Simulation summary

With ωB97M-V//ωB97X-D3(BJ), we obtain for the gas-phase protolysis Co(EtCp)2 + N2H4 → Co(NH2NH)(EtCp) + EtCpH (EtCpH: 1-ethylcyclopentadiene) (remark: this method missed its lab check on activation energies) an enthalpy of the doublet transition state relative to the separated reactants at 298 K of 121.3 kJ/mol.

With ωB97M-V//ωB97X-D3(BJ), we obtain for the gas-phase protolysis Rh(MeCp)(chd) + HBr → Rh(chd)Br + MeCpH (MeCpH: 1-methylcyclopentadiene, chd: 1,3-cyclohexadiene) (remark: this method missed its lab check on activation energies; the saddle lies below the separated products; a lower saddle may exist) a ΔH‡(298 K) relative to separated reactants on the singlet surface of 65.3 kJ/mol.